Computed values

With r2SCAN meta-GGA, we obtain for an O atom (neighbours Ga at 1.80 Å (which has 2 O), Ga at 1.87 Å (4 O), In at 2.24 Å (6 O); 2.74 Å from the defect) at an O vacancy holding one H (charge 0; as H on metal; the missing O was bonded to 2 In and 1 Ga; nearest metals Ga at 1.7 Å, In at 2.0 Å, In at 2.4 Å, Ga at 3.3 Å and Zn at 3.4 Å) in a-InGaZnO4 cooled at a rate of 3 × 10¹² K/s (remark: a learned potential made the glass; it may ionize in a larger cell; this form is never the stable one in HSE06) an integrated s spin density within the atom's PAW sphere of 0.002 electrons and an α minus β p-electron population in the atom's PAW sphere of 0.055 electrons.